Crystal & Space group & Case & Method & Remark & Result \\
\hline
(111)-oriented silicon with hydrogen surface termination outside the reaction site & - & band of the Si-H stretch of SiH bonded to two Cl and Si (one mode per cell) at the reacting site after the step SiH2Cl2(g) → SiHCl2* + H* (at two neighbouring top atoms (bare Si and bare Si)), 1.2 nm² supercell & r²SCAN+rVV10 & the product may have lower forms & harmonic wavenumber 2221 cm^-1; band position with Morse anharmonic correction 2142 cm^-1; ω_harm (D in place of H) 1598 cm^-1 \\
4H-silicon carbide & P63mc & carbon–magnesium defect pair (C_Si–Mg_Si), 4H polytype, charge 0, C1 but nearly Cs symmetry, local vibrational mode: the 2nd highest of 4 & PBEsol at r²SCAN's lattice & the ground state's spin is unsure; may lie within the host's longitudinal optical band & harmonic wavenumber 979 cm^-1 \\
clean (111) surface of copper & - & gain peak (mostly the antisymmetric C-H stretch of CH2 bonded to C and S) in the infrared difference spectrum (after less before, reacting groups only, field normal to the surface, 20 cm-1 line width) of the step EtSH → SEt* + H* (EtSH dissociates at a bond to H), 0.9 nm² supercell & r²SCAN+rVV10 & such values missed their lab check in r2SCAN+rVV10; the product may have lower forms & harmonic wavenumber 3076 cm^-1 \\
β-Si3N4(0001) with 6.0 NH2 and 6.0 NH per nm² & - & band of the rock of NH2 bonded to Si (mixed with the bend of NH bonded to two Si; 7 modes per cell) at the reacting site before the step N-MoF5* + NH3 → N-MoF4(NH2)* + HF (earlier: MoF6 binds at N-H and loses F as HF; one surface proton had also moved), 1.5 nm² cell & r²SCAN+rVV10 & such values missed their lab check in r2SCAN+rVV10; less sure, as it couples to atoms that were held & ω_harm (intensity-weighted mean) 842 cm^-1; ω_harm (D in place of H) 666 cm^-1 \\